DFT results

Calculations on Al2Se3 (aluminum selenide) in Pna2_1 with AM05 yield a calculated band-gap energy of 0.95 eV. Experiment gives Al2Se3 (wurtzite, P63mc) a band gap of 3.1 eV (298 K).
With HSE06+D3(BJ), we obtain for KCl2 in C2/m a calculated band-gap energy of 3.86 eV.